Calculated properties

## CuInS2 (dopant: Cd, doping density: 10^19.3/cm³, growth: 925 °C at anion share 1 and Cu share 1)
VASP (PBEsol with hybrid band edges) results
common logarithm of the number of holes per cubic centimeter: 17.81
log10 of the compensating charge concentration in cm⁻³: 19.66
supersaturation expressed as a chemical potential difference: -0.268 eV

## P-doped CdTe (10^17 cm⁻³) grown at 800 °C with an anion share of 0.25
Our DFT code (r2SCAN) results
remark: in holes, at the solubility limit
base-10 logarithm of the doping limit per cm³: 19.52

## Rh3Sn on Rh(111) at a strain of −1%, a temperature of 90 °C and a pressure of 100 Pa
Our DFT code (PBE) results
remark: counted from water less hydrogen
energy of O(ads): 1.15 eV

## TiP2 (C2/m)
r2SCAN results
magnetic moment: 0.0 μB/atom

## TiWB4 (Immm)
r2SCAN results
formation energy: -0.7 eV per atom

## titanium on (110)-oriented silicon capped with 3 atomic layers of MgS
Our DFT code (PBE) results
electron barrier height: 1.01 eV
interfacial separation energy: 1.31 J/m²
slope parameter S: 0.16

## NiRuAl2 (No. 225)
r2SCAN results
magnetic moment: 0.0 μB/atom

## Li2PdH (P3m1), face: (0 0 1)
r2SCAN, with faces that a learned potential relaxed and DFT didn't results
energy of formation of a 5 nm nanocrystal based on surface slabs optimised with an ML potential instead of DFT: -0.266 eV per atom

## LaAlSi (0001) (No. 187)
r2SCAN results
surface energy σ: 1.3 J/m²

## InIrV2O8 (No. 12)
HSE06 results
calculated smallest direct gap: 2.65 eV

## Pd3Te2 (No. 63)
r2SCAN results
crystallographic density D_x: 9.62 g cm⁻³
formation energy ΔE_cp relative to the most competing phases: 63 meV/atom
cohesive energy (E_coh): 3.70 eV per atom
density of states at the Fermi energy: 0.53 per eV per atom
measured: density = 9.87 g/cm³ (Rh3Te2 type, X-ray density, X-ray diffraction)

## Hf2Se (P63/mmc)
r2SCAN results
calculated electronic band gap: 0.0 eV

## Li3MgAlTe2Se2 (No. 14)
r2SCAN+rVV10 results
formation energy: -1.1 eV per atom

## Rb2GeTeO6 (No. 146)
r2SCAN results
stabilization energy due to electron self-trapping: 0.37 eV
energy of the self-trapped electron level below the conduction band edge: 1.76 eV

## LaRu3B2 (No. 191)
r2SCAN results
calculated electronic band gap: 0.0 eV

## ⅔ F + ⅓ H on Ge(111) at −1.5% strain
VASP (PBE) results
energy of grafting: -0.181 eV per site
IE: 6.12 eV
electron affinity: 6.03 eV